First-principles data

We ran RPBE ΔSCF on r2SCAN+rVV10 geometries on a surface Ru atom (bonded to 6 Al and 4 Ru, and to Cl of the adsorbate; level with the adsorbate-free surface's top heavy atom; one of 3 alike) beside reacted WCl5 (split into Cl3W (on Al and Ru) and 2 × Cl (on Al and Ru)) on bare RuAl(110) (coverage 1.00 per nm²) (remark: its lab check passed, but had no case like this; other products may be lower) and found that its ΔBE(Ru 3d5/2) vs. the substrate peak is -0.03 eV.